Computed values

compound; space group; case; method; result
orthorhombic Ni2SiGe; Pmc2_1, #26; (010) facet, thickness t = 16.9 Å; PBE; E_vac − E_F 4.07 eV
monoclinic Ti5C2N3; C2/m, #12; -; PBEsol; "cell length a 9.951 Å; cell parameter along the b axis 2.997 Å; lattice parameter c 7.344 Å"